Computed values

Within r2SCAN, Au<sub>2</sub>CaLi (Fm-3m) is found to have a width of the photon-energy interval showing hyperbolic behaviour of 0.00 eV, a chroma in the L*a*b* color space of 5, a CIE 1976 lightness (L*) of 87, a CIELAB red–green component of -5, a CIE b* of 0.00 and a lowest plasma energy ħω_p over all polarisations of 6.03 eV.
Within r2SCAN, Hg<sub>5</sub>Na<sub>3</sub>Sb (P6<sub>3</sub>/mcm) is found to have a width of the photon-energy interval showing hyperbolic behaviour of 0.00 eV, a chroma in the L*a*b* color space of 7, a CIE 1976 lightness (L*) of 85, a CIELAB red–green component of 0.00, a CIE b* of 7 and a lowest plasma energy ħω_p over all polarisations of 2.29 eV.
B<sub>2</sub>CaNi<sub>8</sub>Th (P6/mmm) was studied in r2SCAN, where its width of the photon-energy interval showing hyperbolic behaviour equals 0.00 eV, its chroma in the L*a*b* color space equals 9, its CIE 1976 lightness (L*) equals 83, its CIELAB red–green component equals -2, its CIE b* equals 9 and its lowest plasma energy ħω_p over all polarisations equals 2.34 eV.
Within r2SCAN, P<sub>5</sub>ReTa<sub>4</sub> (I4/m) is found to have a width of the photon-energy interval showing hyperbolic behaviour of 0.00 eV, a chroma in the L*a*b* color space of 6, a CIE 1976 lightness (L*) of 83, a CIELAB red–green component of 2, a CIE b* of 6 and a lowest plasma energy ħω_p over all polarisations of 3.05 eV.
Within r2SCAN, Ga<sub>4</sub>Sr (I4/mmm) is found to have a width of the photon-energy interval showing hyperbolic behaviour of 0.21 eV, a chroma in the L*a*b* color space of 2, a CIE 1976 lightness (L*) of 81, a CIELAB red–green component of 1, a CIE b* of -2 and a lowest plasma energy ħω_p over all polarisations of 2.92 eV.
Within r2SCAN, YNiAl (P-62m) is found to have a width of the photon-energy interval showing hyperbolic behaviour of 0.00 eV, a chroma in the L*a*b* color space of 3, a CIE 1976 lightness (L*) of 79, a CIELAB red–green component of -3, a CIE b* of 1 and a lowest plasma energy ħω_p over all polarisations of 3.32 eV.
SnTe (Pnma) was studied in r2SCAN, where its width of the photon-energy interval showing hyperbolic behaviour equals 0.00 eV, its chroma in the L*a*b* color space equals 1, its CIE 1976 lightness (L*) equals 84, its CIELAB red–green component equals 0.00, its CIE b* equals 1 and its solar absorption efficiency of a flat surface equals 41 %.
Within r2SCAN, Pd<sub>2</sub>TlY (Fm-3m) is found to have a width of the photon-energy interval showing hyperbolic behaviour of 0.00 eV, a chroma in the L*a*b* color space of 27, a CIE 1976 lightness (L*) of 72, a CIELAB red–green component of 14, a CIE b* of 23 and a lowest plasma energy ħω_p over all polarisations of 6.08 eV.